Simulation summary

free-standing α-Al₂O₃(101̄0) slab (corundum, R3̄c) with 12 cation layers, indices referred to a 4.8 × 4.8 × 13.0 Å cell, 2 O adsorbed as peroxide per 62 Å² surface cell on each side; r²SCAN+rVV10 (remark: not checked against measurements); surface stress along the cell's 4.75 Å edge (positive if tensile): 1.36 N/m; surface stress perpendicular to the cell's 4.75 Å edge (positive if tensile): 2.13 N/m; magnitude of the shear surface stress along the cell's 4.75 Å edge: 0.00 N/m